First-principles data

According to r2SCAN, trigonal AlIn₃N₃Sb in P3m1 has a formation energy from the elements of -0.31 eV/atom.
According to PET-OMAD-S (machine-learned potential), hexagonal SbYZn in P6₃/mmc has a formation energy from the elements of -0.62 eV/atom.
At the PBEsol level, tetragonal Ag₂CuNTe₄ in I-4 shows a formation energy from the elements of 0.32 eV/atom.
At the LDA level, orthorhombic BiO₄Sc in Cmmm shows a formation energy from the elements of -2.27 eV/atom.
At the PET-OMAD-S (machine-learned potential) level, MgAl2P2 in P63/mmc shows a formation energy from the elements of -0.44 eV/atom.
At the r2SCAN level, tetragonal Au₃Ni₄ in I4/mmm (spins ferromagnetic) shows a formation energy from the elements of 0.10 eV/atom.
At the PBEsol level, orthorhombic FeMnO₈Sb₂ in Cmmm shows a formation energy from the elements of -1.50 eV/atom.
According to PET-OMat-S (machine-learned potential), CaYLi2In2 in P-3m1 has a formation energy from the elements of -0.35 eV/atom.
According to BEEF-vdW, Fe2Ga2Te5 in P-3m1 (remark: not the ground state; doubtful: the cell isn't fully relaxed) has a formation energy from the elements of -0.04 eV/atom.
According to MACE-MPA-0 (machine-learned potential), tetragonal BiNaO₆Pb₂ in P4mm has a formation energy from the elements of -1.15 eV/atom.
According to PBEsol, ScGaTa2O8 in Cm has a formation energy from the elements of -2.88 eV/atom.
At the HSE06 level, PtAgCu6 in P4/mmm shows a formation energy from the elements of -0.07 eV/atom.
According to rev-vdW-DF2, InGa2TeSe2 in P3m1 has a formation energy from the elements of -0.43 eV/atom.
At the PBEsol level, rhombohedral Ag₆F₈Sr in R-3 (remark: doubtful: it relaxed to a cell whose proportions differ from the given one's by over 8%) shows a formation energy from the elements of -1.47 eV/atom.
At the MACE-MPA-0 (machine-learned potential) level, monoclinic Co₇Nb₂ in C2/m shows a formation energy from the elements of -0.12 eV/atom.
At the r2SCAN level, tetragonal Ba₂MnO₆W in I4/mmm (remark: not the ground state; doubtful: it includes the strain energy of another functional's geometry) shows a formation energy from the elements of -2.82 eV/atom.